hcp Pt (P6_3/mmc, No. 194) was studied in PBE+SOC (remark: doubtful: it includes the strain energy of another functional's geometry), where its ΔE vs. FCC equals 47.53 meV atom⁻¹.
Ce (P6_3/mmc, No. 194) was studied in PET-OMat-S (machine-learned potential), where its ΔE vs. FCC equals 77.74 meV atom⁻¹.
hcp Al was studied in RPBE (remark: doubtful: it includes the strain energy of another functional's geometry), where its ΔE vs. FCC equals 34.41 meV atom⁻¹.
Within GFN1-xTB (tight binding), Pd (I4/mmm) is found to have a ΔE vs. FCC of 18.45 meV atom⁻¹.
Within PW91, Ni (Im-3m, No. 229) (remark: doubtful: it includes the strain energy of another functional's geometry) is found to have a ΔE vs. FCC of 98.77 meV atom⁻¹.
hcp Ca (P63/mmc) (started as Cmcm) was studied in MEAM (force field), where its ΔE vs. FCC equals 5.02 meV atom⁻¹.
Within r²SCAN, Ag (Im-3m, No. 229) (remark: doubtful: it includes the strain energy of another functional's geometry) is found to have a ΔE vs. FCC of 40.69 meV atom⁻¹.
Ir (Fd-3m, No. 227) was studied in GFN1-xTB (tight binding), where its ΔE vs. FCC equals 308.6 meV atom⁻¹.
Within r²SCAN, hcp Cu (remark: doubtful: it includes the strain energy of another functional's geometry) is found to have a ΔE vs. FCC of 8.48 meV atom⁻¹.
hcp Mn (P6_3/mmc, No. 194) was studied in PBEsol, where its ΔE vs. FCC equals -33.03 meV atom⁻¹.